Calculated properties

At the PBEsol level, RuCu3 (space group P4/mmm, No. 123) (remark: without LO-TO splitting) shows an ω_max(Γ) of 258 cm⁻¹.